Calculated properties

Crystal & Space group & Theory & Near-Fermi-level density of states (DOS, window half-width ≈ 0.2 eV) [states/eV per atom] \\
\hline
tetragonal Al$_4$Mo & I4/m & TM & 0.512 \\